Computed values

DFT-PBEsol run on CuInSTe in Cc, P substituting for Te, 1 in 8 finished: substitution energy = 0.56 eV